Crystal, Case, Functional, Remark, ⁷¹Ga quadrupole coupling constant (C_Q) [MHz], Electric field gradient asymmetry parameter
low-density a-InGaZnO₄ model with ρ = 4.75 g·cm⁻³, "Ga atom (neighbours O at 1.81, 1.89 and 1.97 Å; H at 1.53 Å; nearest metal In at 3.09 Å; 1.53 Å from the defect) at interstitial H (charge -1; as H on metal; nearest metals Ga at 1.5 Å, Ga at 3.2 Å and In at 4.0 Å)", LAK on r2SCAN geometries, such values missed their lab check; a learned potential made the glass; usually not the lowest form at this charge, -37.1, 0.73